Computed values

Task: estimate the r²SCAN+rVV10 result for CaLa3As4 [Pm-3m, No. 221].
Answer: bulk modulus 65 GPa

Task: estimate the r²SCAN+rVV10 result for BaAl2SnS6 [C2/c, No. 15].
Answer: bulk modulus 55 GPa

Task: estimate the DFT (r2SCAN) result for Ta6NbW [Cmmm].
Answer: bulk modulus 210 GPa

Task: estimate the DFT (r2SCAN) result for Sc3CoC4 [Immm].
Answer: bulk modulus 183 GPa

Task: estimate the DFT (r2SCAN) result for TiMnGaC [P-3m1, No. 164].
Answer: bulk modulus 150 GPa

Task: estimate the DFT (r2SCAN) result for Pd4Pt3 [C2/m, No. 12].
Answer: bulk modulus 212 GPa

Task: estimate the DFT (r2SCAN) result for β-MgAgSb.
Answer: bulk modulus 62 GPa

Q: What does DFT (r2SCAN) give for Zr2Mn4P3 [P-62m]?
A: The bulk modulus is 150 GPa.

Task: estimate the r²SCAN+rVV10 result for C8H8ClN3S [P-1, No. 2].
Answer: bulk modulus 15 GPa

Task: estimate the DFT (r2SCAN) result for BaCu2P2S6 [P-1].
Answer: bulk modulus 38 GPa

Q: What does DFT (r2SCAN) give for Mg3Ag2Ga9 [Immm]?
A: The bulk modulus is 67 GPa.

Q: What does DFT (r2SCAN) give for La2Mg [I4/mmm, No. 139]?
A: The bulk modulus is 30 GPa.

Q: What does DFT (r2SCAN) give for Ba2Sr8Pd [P-1, No. 2]?
A: The bulk modulus is 12 GPa.

Q: What does DFT (r2SCAN) give for YSc2In [P4/mmm]?
A: The bulk modulus is 57 GPa.

Q: What does DFT (r2SCAN) give for Ni3Ga7 [Im-3m, No. 229]?
A: The bulk modulus is 118 GPa.

Q: What does DFT (r2SCAN) give for Zr5Rh4Pd [P4/mmm, No. 123]?
A: The bulk modulus is 169 GPa.